Computed values

crystal	symmetry	case	method	result
indium gallium nitride InGaN₂	Cm	(010) surface, 8.4 Å thick film	RPBE	electron affinity 4.46 eV
(111) intermetallic Ag₃Zn surface	Pm3̄m	4.6 Å thick film	PBEsol	work function 4.66 eV
cesium magnesium cadmium bromide Cs₂MgCdBr₆	P3̄m1	(101̄0) surface, 19.7 Å thick film	PBEsol	ionization energy 5.83 eV
magnesium zirconium oxide Mg₂ZrO₄	Imma	neutral zirconium monovacancy (VZr), 28-atom supercell	r2SCAN	calculated widest gap near the Fermi level 3.084 eV; calculated gap between filled and empty levels 0.000 eV
intermetallic AgCd	Pm3̄m	-	LDA	density of states within about 0.4 eV of the Fermi level 0.282 states/eV per atom
C54 TiGe2	Fddd	(100) surface, 7.4 Å film	LDA	work function 4.28 eV
LiHS	Pmc21	neutral S vacancy (site 1 of 2), 24-atom cell, from the pure elements	PBEsol	defect formation energy 2.28 eV
VNbAs2Br2	-	sheet	PBEsol	calculated band gap 0.00 eV
Ta3NbS8	Cm	neutral S vacancy (site 2 of 4), 24-atom cell, from the pure elements	PBE+D3(BJ)	defect formation energy 2.93 eV
HfZrCO	R3m	-	LDA	density of states within about 0.4 eV of the Fermi level 0.289 states/eV per atom
(110) V₂CN surface	P4/mmm	8.3 Å thick film	PBEsol	work function 4.09 eV
(100) In₅P₃Sb₂ surface	Imm2	8.6 Å thick film	PBEsol	electron affinity 3.91 eV